DFT results

HSE06-D3(BJ)//r²SCAN+rVV10 predicts that the etch step (*O)2SiF2 + HF(g) + H2O(g) → (*O)SiF3 + *OH + H2O(g) (HF breaking the Si-O back bond, with H2O as the proton's relay; once the site has reacted with 1 HF) on amorphous SiO2 surface bearing 4.1 OH per square nanometre (four-coordinate silicon site, initial bond distances 1.57 and 1.57 Å to fluorine, 1.61 and 1.61 Å to oxygen, 1.45 nm² cell) (remark: not checked against measurements; one patch of a glass that a learned potential made; one site of one small amorphous model; the surface is metastable, as it has a lower form) has a co-adsorption energy of both molecules before reaction (negative if bound) of -1.30 eV, a reaction energy (from the separated reactants to the separated products) of -0.60 eV, a reaction energy (from the separated reactants to the adsorbed products, before desorption) of -1.28 eV and a desorption energy of the gaseous product of 0.68 eV.